At the r2SCAN+U level, Gd2CrSbO7 (Imma) shows a nearest neighbours (Sb–O) of 1.97 Å, a nearest neighbours (Cr–O) of 2.02 Å and a nearest neighbours (Gd–O) of 2.20 Å.

At the r2SCAN+rVV10 shifted to the HSE06 gap level, C2H4AgN5O5 (Cc) shows a refractive index at 589 nm (along b) of 1.70, a refractive index at 589 nm (nearly perpendicular to the ab plane) of 1.71 and a refractive index at 589 nm (at 8° from a) of 1.85.

According to DFT (r2SCAN), La8Rh3IrAu4 (R-3m) has a plasma frequency of 3.34 eV, a rms Fermi velocity of 5.06 ×10⁵ m/s, a resistivity times mean free path of 24.0 ×10⁻¹⁶ Ω m², a lowest plasma frequency of 3.16 eV, a highest plasma frequency of 3.69 eV and a resistivity times mean free path along best axis of 19.5 ×10⁻¹⁶ Ω m².

At the DFT (r2SCAN) level, HfCoPdAl (F-43m) shows a formation energy of -0.7 eV/atom.

According to DFT (r2SCAN), V2GaN (R3m) has a unscreened plasma energy of free electrons of 3.40 eV, a least unscreened plasma energy over polarisations of 2.12 eV, a lowest plasmon of 16.59 eV, a sunlight absorbed by an opaque piece of 45 %, a daylight through a 10 nm film of 26 % and a width of hyperbolic range of 0.00 eV.

According to DFT (r2SCAN), Pt2AgSi4 (R-3m) has a colour CIELAB (L*) of 76, a colour CIELAB (a*) of 0.00, a colour CIELAB (b*) of 9 and a colour CIELAB (C*) of 9.

At the DFT (r2SCAN) level, Sc7Cu2Se2 (Imm2) shows an electrons per atom (filled shells, Sc 3d) of 1.9, a band centre from the Fermi level (filled shells, Sc 3d) of -1.55 eV, an electrons per atom (filled shells, Cu 3d) of 9.6, a band centre from the Fermi level (filled shells, Cu 3d) of -3.58 eV, an electrons per atom (filled shells, Se 4p) of 4.8 and a band centre from the Fermi level (filled shells, Se 4p) of -4.97 eV.

At the DFT (r2SCAN) level, MnAgAuZn (F-43m) shows a reflectance (450 nm) of 37 %, a reflectance (550 nm) of 72 %, a reflectance (633 nm) of 84 % and a reflectance (650 nm) of 85 %.

According to DFT (r2SCAN), Co4Ni5 (I4/mmm) has an elastic constant (C11) of 379 GPa, an elastic constant (C12) of 85.6 GPa, an elastic constant (C13) of 198 GPa, an elastic constant (C33) of 260 GPa, an elastic constant (C44) of 156 GPa and an elastic constant (C66) of 56.3 GPa.

According to r2SCAN+rVV10, La2OSe2 (Pnma) has a bulk modulus of 61 GPa.

At the r2SCAN+rVV10 level, K5Pa3Se8 (R-3m) shows a net magnetic moment of 0.0 μB/atom.

At the DFT (r2SCAN) level, CaAg3Ge2 (Immm) shows a wavelength (dip in reflectance) of 720 nm and a reflectance (dip in reflectance) of 41 %.